First-principles data

1. *CHCHO → *C2H2 + *O over Rh(111): harmonic transition-state theory on rev-vdW-DF2 (remark: this method missed its lab check on barriers) log₁₀ of the forward rate constant kf (s⁻¹) at 200 °C 0.0, log₁₀ of the forward rate constant kf (s⁻¹) at 300 °C 2.2, log₁₀ of the forward rate constant kf (s⁻¹) at 400 °C 3.8, log10 of the reverse rate constant in s⁻¹ at 300 °C, per site at unit coverages -0.5
2. CHC* + O* → C2* + OH* step on the (110) surface of Mo: harmonic transition-state theory on rev-vdW-DF2 (remark: this method missed its lab check on barriers) log10(kf/s⁻¹) at 200 °C, per site at unit coverages -3.7, log10(kf/s⁻¹) at 300 °C, per site at unit coverages -0.8, log10(kf/s⁻¹) at 400 °C, per site at unit coverages 1.3, log10 of the reverse rate constant in s⁻¹ at 300 °C, per site at unit coverages 7.7
3. Mo(NH2)Br* → Mo(NH)Br* + H* on the Mo/N-terminated β-Mo2N(001) surface: harmonic transition-state theory on optB88-vdW//rev-vdW-DF2 (remark: the same calculation in rev-vdW-DF2 missed its lab check on barriers; the program warned about an electronic state) log₁₀ of the forward rate constant kf (s⁻¹) at 200 °C 1.8, log₁₀ of the forward rate constant kf (s⁻¹) at 300 °C 3.8, log₁₀ of the forward rate constant kf (s⁻¹) at 400 °C 5.2
4. reaction Al(C2H5)(hfac)* → Al(C2H5)* + hfac* on Al-terminated θ-CuAl2(001), hfac: hexafluoroacetylacetonate: harmonic transition-state theory on RPBE//rev-vdW-DF2 (remark: no saddle was found on the path) log₁₀ of the forward rate constant kf (s⁻¹) at 200 °C 2.0, log₁₀ of the forward rate constant kf (s⁻¹) at 300 °C 4.2, log₁₀ of the forward rate constant kf (s⁻¹) at 400 °C 5.8